DFT results

Within DFT (r2SCAN), the A15 Nb₃Si (321) surface is found to have a specific surface energy of 2.21 J/m².